With PET-OMAD-S+D3(BJ) (machine-learned potential), we obtain for ordered In₀.₂Ga₀.₈P (space group I4̄m2) a lowest q = 0 optical phonon frequency ν_opt (minus sign if imaginary) of 56.82 cm^-1. With DFT-LDA, we obtain for thortveitite-type Mn₂P₂O₇ (space group C2/m) ((100)-plane biaxial strain: -1%) (remark: doubtful) a calculated bandgap of 1.09 eV. Calculations on Mo₂NbN₃ (space group P6̄) (-1.5% uniaxial strain parallel to [0001]) with r2SCAN meta-GGA yield an a of 5.168 angstrom, a c-axis lattice parameter of 2.847 angstrom, a crystallographic density D_x of 8.241 g/cc, a mean nearest-neighbour (NN) spacing of 2.038 angstrom, a shortest N–neighbor distance in the first coordination shell of 1.983 angstrom and a distance from nitrogen to the furthest atom in its first coordination sphere of 2.154 angstrom. With DFT (PBE), we obtain for Ti₂TaWCo₈ (space group R3m) a net spin moment of 0.18 μB/atom. Calculations on a two-dimensional crystal of MgI₂ (uniaxial ΔL/L_0 = +0.8% along the in-plane direction orthogonal to a shortest lattice vector) with HSE06@PBE yield a calculated bandgap of 4.58 eV. With PBE0+D3(BJ), we obtain for Ta₂O₅ (space group Cmmm) a calculated bandgap of 4.35 eV. Experiment gives Ta2O5 (phase not stated) a band gap of 4.0 eV (n-type). With PBE0, we obtain for ordered Ga₀.₅In₀.₅As (space group P4̄m2) (constrained to the GaInP₂ lattice) a calculated bandgap of 2.12 eV. In the lab, Ga0.5In0.5As (alloy) shows a band gap of 0.8 eV (polycrystal, 100 K, direct, n = 5e16 to 2.5e18 cm-3, photoconductivity). With DFT-LDA, we obtain for Ga₃PAs₂ (space group Imm2) (constrained to the In₃PAs₂ lattice) (remark: doubtful) a shear modulus (VRH average) of 32.58 GPa, a VRH Young's modulus of 65.41 GPa, a VRH Poisson's ratio of 0.004, a polycrystalline longitudinal sound velocity of 4.013 km s⁻¹, a polycrystalline transverse sound velocity of 2.832 km s⁻¹ and an elastic Debye temperature θ_D of 306.5 K.